AlGaNSb in #9, (010) surface plane, 11.2 Å thick by LDA (VWN) (remark: doubtful: it includes the strain energy of another functional's geometry) => surface energy 0.7 J m-2
ordered Na0.8Li0.2I in #71, (100) surface plane, 4.4 Å thick by DFT-r2SCAN => surface energy 0.2 J m-2